Computed values

optB88-vdW predicts that the GaNaSe₂ (1 0 1) surface in I4/mcm (9.9 Å thick layer) (remark: doubtful: it includes the strain energy of another functional's geometry) has a surface formation energy of 0.59 J/m^2. r2SCAN+D3(BJ) gives TiHfSSe₃ in C2/m (remark: doubtful: the gap is so narrow that the bands may be crossed or inverted) a calculated electronic band gap of 0.03 eV. r²SCAN gives InMo₃Te₃ in P6₃/m a formation energy per atom of -0.30 eV per atom. r²SCAN gives a Sb substitutional on Ge (site 1 of 2) in SnHfGe₂O₈ in I4̄ (sublattice concentration 1/8) (remark: doubtful: it includes the strain energy of another functional's geometry) a substitution energy E_sub of 2.04 eV. HSE06@PBE predicts that the zinc-blende CdSe (1 1 0) surface in F4̄3m (8.6 Å thick layer) has a valence band maximum below the vacuum level of 6.24 eV. In the lab, CdSe (phase not stated) shows an ionisation energy of 6.62 eV (single crystal, (110) face, 1x1 surface). PW91 predicts that the (11-20) surface of InAl2Sb3 in P3m1 (8.8 Å film) has a valence band maximum below the vacuum level of 4.66 eV. PBE predicts that the ScCsF₄ (1 0 0) surface in I4̄m2 (16.2 Å thick layer) (remark: doubtful: it includes the strain energy of another functional's geometry) has a surface formation energy of -0.07 J/m^2. LDA predicts that a two-dimensional structure of WTaS₄ in Cm (N = 2 layers) has an energy of cleavage of 0.39 J/m^2.